DFT results

According to ωB97M-V/SMD//B3LYP-D4, the aqueous cleavage of the Si-Cl bond of Si(SiH3)3-Cl (a cluster model of silicon after a halogen's etch) by F⁻ (4 further explicit waters, etchant at 1 mol/L, associative path) (remark: this method missed its lab check; no saddle was found, so a constrained structure stands in for it) has a Gibbs free energy of TS2 (Si–Cl bond cleavage) relative to the separated reactants at 25 °C of -27.5 kJ/mol.